r2SCAN predicts that Si on Hf's site next to a vacancy of O in HfZrO4 [Pc] (on the O site with 2 Hf + 1 Zr neighbours at a mean 2.11 Å, net spin 0 μB at charge +2 and 1 μB at charge +1) (remark: one charge is never the lowest (negative U); this method missed its lab check) has a transition level above valence band (+2/+1) of 3.38 eV and a transition level below conduction band (+2/+1) of 1.09 eV.
HSE06 + a hydrogenic model with r2SCAN's band mass predicts that Er on Cd's site in Mg3CdTe4 [P-43m] (an ordered alloy) (remark: spin-orbit coupling matters here, and is left out; the host's gap may be too narrow; this method missed its lab check; 4f levels left out) has a transition level above valence band (+1/0) of 2.71 eV and a transition level below conduction band (+1/0) of 0.04 eV.
HISS gives Bi substituting for Al in sapphire (Al2O3) (net spin moment: 1 μB for charge +1, 0 μB for charge 0) (remark: this method missed its lab check) a transition level above valence band (+1/0) of 3.33 eV and a transition level below conduction band (+1/0) of 6.11 eV.
HSE06 gives the complex formed by Lu substituting for Hf and Lu substituting for Hf in monoclinic HfO2 [P2_1/c] (M_tot = 1 μ_B at q = -1, M_tot = 0 μ_B at q = -2, metastable state at q = -2) (remark: one charge is never the lowest (negative U); the pair isn't bound at some charges) a transition level above valence band (-1/-2) of 0.93 eV and a transition level below conduction band (-1/-2) of 4.79 eV.
HISS predicts that the complex formed by As substituting for Si and a H interstitial in 4H-SiC [P6_3mc] (at the k site of the Si sublattice, magnetization 1 μB (charge state +1) and 0 μB (charge state 0), metastable geometry in charge state +1) (remark: one charge is never the lowest (negative U); this method missed its lab check) has a transition level above valence band (+1/0) of 0.88 eV and a transition level below conduction band (+1/0) of 2.80 eV.
G₀W₀@r2SCAN + r2SCAN relaxation energies gives Ir substituting for Sc in C-type Sc2O3 (Wyckoff 8a site, 6-fold coordinated by O, mean neighbour distance 2.12 Å) (remark: spin-orbit coupling matters here, and is left out; less sure for a partly filled d or f shell; the host's gap may be too narrow; not converged with the cell's size; not checked against measurements) a transition level above valence band (+1/0) of 2.57 eV.
r2SCAN gives the complex formed by a substitutional As impurity and a H interstitial in diamond (C) (net spin moment: 0 μB for charge +2, 1 μB for charge +1) (remark: the pair isn't bound at some charges; this method missed its lab check) a transition level above valence band (+2/+1) of 0.09 eV and a transition level below conduction band (+2/+1) of 4.27 eV.
G₀W₀@r2SCAN + r2SCAN+rVV10 relaxation energies predicts that a Co interstitial in triclinic Ge4Se3S [P-1] (atomically ordered alloy) (remark: a lower state may be missing; less sure for a partly filled d or f shell; a charge may not be stable; not converged with the cell's size; not checked against measurements) has a transition level above valence band (0/-1) of 0.93 eV.
r2SCAN+rVV10 on r2SCAN geometries gives an extra In atom in amorphous Y2O3 (mean over cells' lowest sites) (remark: not checked against measurements; a learned potential made the glass) a transition level above valence band (+3/+1) of 2.12 eV and a transition level above valence band (+1/0) of 3.55 eV.
HISS gives Mo substituting for Ti in rutile (TiO2) (net spin moment: 0 μB for charge +2, 1 μB for charge +1) (remark: depends on the cell's size; this method missed its lab check) a transition level above valence band (+2/+1) of 2.42 eV and a transition level below conduction band (+2/+1) of 1.73 eV.
r2SCAN predicts that Au substituting for Cd in CdTe (net spin moment: 1 μB for charge 0, 0 μB for charge -1) (remark: this method missed its lab check) has a transition level above valence band (0/-1) of 0.27 eV and a transition level below conduction band (0/-1) of 0.91 eV. When CdTe (F-43m) is measured, the defect level above the valence band is 263 meV (for Au, acceptor on Cd site, 1s3/2 ground state).
r2SCAN+rVV10 predicts that Mg-for-Mo substitution in a freestanding 2H-phase MoSe2 monolayer (remark: such values missed their lab check) has a transition level above valence band (-1/-2) of 1.79 eV, a transition level below conduction band (-1/-2) of -0.22 eV and a transition level relative to the vacuum level (-1/-2) of -3.79 eV.